{"formula": "Ge2Si5C5", "sg": "Cm", "case": "at 4.5 GPa", "xc": "DFT (PBE)", "electronic density of states near the Fermi level (within about 0.4 eV) [states/eV per atom]": 0.136}
{"formula": "La₂Ni₂Ga₃Al", "sg": "Amm2, No. 38", "case": "biaxial ε∥ = -3%, (010) plane", "xc": "r²SCAN+rVV10", "volume per atom [Å3/atom]": 19}
{"formula": "K₂AgCoF₆", "sg": "Fm3̄m, No. 225", "case": "biaxial ε∥ = +0.5%, (001) plane", "xc": "DFT (PBE)", "remark": "doubtful: the cell may not be fully relaxed", "average nearest-neighbor distance [Å]": 2.207, "minimum distance from Ag to its nearest neighbors [Å]": 2.307, "longest Ag–X distance (X = first-shell neighbor) [Å]": 2.345, "strain perpendicular to the (001) plane [%]": -0.443}
{"formula": "BN", "sg": "F-43m", "case": "+2% biaxial strain in the (001) plane", "xc": "MACE-MPA-0 (machine-learned potential)", "total energy per atom referenced to zero strain [meV atom⁻¹]": 11.99, "mean in-plane stress σ∥ (positive = tensile) [GPa]": 16.05}
{"formula": "LaScTa₂O₈", "sg": "P2, No. 3", "xc": "DFT (PBE)", "remark": "doubtful", "hole conductivity effective mass (directional harmonic mean) [m0]": 3.140}
{"formula": "WTaGeSi3", "sg": "P4mm", "case": "+6.75% shear strain between [100] and [001]", "xc": "DFT (PBE)", "total density of states (TDOS) at EF [states/eV per atom]": 0.225}
{"formula": "Pb₃SnTi₂O₉", "sg": "P4/mmm, No. 123", "xc": "DFT (PBE)", "remark": "doubtful", "hole conductivity effective mass (directional harmonic mean) [m0]": 1.602}
{"formula": "TaCoAl2", "sg": "Fmmm", "xc": "PET-OMat-S (machine-learned potential)", "Voigt–Reuss–Hill shear modulus [GPa]": 33.20, "Young's modulus (Voigt–Reuss–Hill average) [GPa]": 92.26, "Voigt-Reuss-Hill Poisson ratio ν_VRH": 0.390, "longitudinal sound velocity vl (polycrystalline) [km s⁻¹]": 4.723, "vt (polycrystal) [km s⁻¹]": 2.008, "elastic-constant Debye temperature TD [K]": 275.2}
{"formula": "RuCo2PtSi4", "sg": "R-3m", "xc": "WC", "electronic density of states near the Fermi level (within about 0.2 eV) [states/eV per atom]": 0.475}
{"formula": "Sc₂TiAlO₆", "sg": "P4/mmm, No. 123", "xc": "SevenNet-l3i5 (machine-learned potential)", "volume per atom [Å3/atom]": 11}
{"formula": "TaNbGa₆", "sg": "P4/mmm, No. 123", "xc": "DFT (LDA)", "remark": "doubtful: it includes the strain energy of another functional's geometry", "formation energy from the elements [eV per atom]": -0.3}
{"formula": "Fe₅Co₃Pd₂", "sg": "P4/mmm, No. 123", "xc": "PET-OMat-S (machine-learned potential)", "lowest Γ-point phonon frequency excluding acoustic modes (imaginary reported as negative) [cm^-1]": 64.60}
{"formula": "Ti₄H₅", "sg": "P4̄2m, No. 111", "case": "biaxial ε∥ = +1.5%, (001) plane", "xc": "DFT (PBE)", "electronic density of states near the Fermi level (within about 0.2 eV) [states/eV per atom]": 0.586, "total energy per atom referenced to zero strain [meV atom⁻¹]": 1.507, "mean in-plane stress σ∥ (positive = tensile) [GPa]": 2.004}
{"formula": "Ga₂AlBAs₄", "sg": "Pmm2, No. 25", "xc": "DFT (LDA)", "remark": "doubtful", "me* [m0]": 0.18}
{"formula": "NaLiNb₂O₆", "sg": "R3, No. 146", "case": "biaxial ε∥ = +2.4%, (0001) plane", "xc": "PET-MAD-S 1.6 (machine-learned potential)", "volume per atom [Å3/atom]": 12}
{"formula": "tin disulfide (SnS₂)", "sg": "I4̄2d, No. 122", "xc": "PBE+D3(BJ)", "ΔE vs. 1T structure [meV atom⁻¹]": 118.7}